{"compound": "Ti4VAl2C3", "space_group": "R-3m", "system": "Cl substituting for C (next to 3 Ti and 3 V), 1 in 12", "method": "DFT-HSE06", "electronic density of states near the Fermi level (within about 0.4 eV) [states/eV per atom]": 0.306}